r²SCAN predicts that a (112̄0)-oriented surface of MgPbSe₂ [#160] (12.0 Å thin film) has an E_vac − E_CBM of 3.05 eV. r²SCAN predicts that the (110) surface of Cs2Zn2STe2 [C2/m] (12.4 Å film) has an E_vac − E_CBM of 1.36 eV.